DFT results

r²SCAN predicts that Ni3Si (Pm-3m) (L12 structure, in tension along [100], other stresses relaxed) (remark: run without spin, though a magnetic state lies lower at the highest stress; past the first instability in r2SCAN) has a shortest Ni-Ni distance (among the unstrained crystal's neighbours, at the highest stress) of 2.32 Å, a longest Ni-Ni distance (among the unstrained crystal's neighbours, at the highest stress) of 2.79 Å, a shortest Ni-Si distance (among the unstrained crystal's neighbours, at the highest stress) of 2.32 Å and a longest Ni-Si distance (among the unstrained crystal's neighbours, at the highest stress) of 2.79 Å.